Simulation summary

r2SCAN+rVV10 run on cubic NbN(100) deposited on orthorhombic LaOS(111) finished: shortest distance across the interface = 2.28 Å, interface dipole barrier = 1.07 eV
r2SCAN+rVV10 with HSE06 band edges run on rhombohedral Bi₂GeTe₄(0001) on monoclinic As₂Te₃(001) finished: band offset VBM(Bi₂GeTe₄) − VBM(As₂Te₃) = -0.369 eV, band offset CBM(Bi₂GeTe₄) − CBM(As₂Te₃) = -0.691 eV
DFT (r2SCAN) run on AlLuNi [P6̄2m] (remark: the crystal is unstable) finished: energy liberated by reaction with solid Al = 0.85 eV per Al atom
DFT (r2SCAN) run on Fe₅GeNi₆ [Immm] finished: ρ = 8.59 g cm⁻³, energy relative to competing phases = 21 meV atom⁻¹, cohesive energy = 4.71 eV atom⁻¹, Fermi-level density of states = 0.52 per eV per atom